First-principles data

[r2SCAN+rVV10] single F atom on a pristine freestanding h-BN monolayer (remark: bonds of the sheet break open; the atom probably desorbs more easily than it passes): zero-point correction to the barrier to pass through the sheet from where it lands = 0.02 eV